First-principles data

1. Ru(0001) surface with a 1/4 ML p(2×2) oxygen adlayer in hcp hollow sites, surface Ru atom (bonded to 9 Ru, and to I of the adsorbate; 1.2 Å below the adsorbate-free surface's top heavy atom; one of 5 alike) beside reacted SiI4 (split into ISi (on O and Ru) and 3 × I (on Ru)), coverage 0.99 per nm²: PBEsol ΔSCF on r²SCAN+rVV10 geometries (remark: its lab check passed, but had no case like this; other products may be lower) binding energy E<sub>b</sub> of the ruthenium 3d5/2 level with respect to the Fermi energy after calibration to one experimental line 279.64 eV, XPS chemical shift of Ru 3d5/2 from the substrate component -0.35 eV